Ir(CH2CHCH2)3(ads) → Ir(CH2CHCH2)2(ads) + CH2CHCH2(ads) on IrSi(011) with Si termination, axes b < a < c was studied in rev-vdW-DF2 (remark: this method puts whole depositions too far uphill), where its reaction energy at infinite separation of the adsorbed species equals -1.81 eV.
Within r2SCAN+rVV10, perovskite SrTiO3:Zr (1 Zr_Ti per 4 f.u.) ((001) film at -1% biaxial strain, space group P1) (remark: not checked against measurements; for one orientation of the dopants) is found to have an average Sr bond length of 2.733 Å, a shortest Sr–X bond (X = any bonded atom) of 2.562 Å, an effective coordination number (ECN) of strontium of 10.7, a maximum deviation of strontium from its ideal crystallographic position of 0.12 Å, an average Zr bond length of 2.068 Å and a shortest Zr–X bond (X = any bonded atom) of 2.063 Å.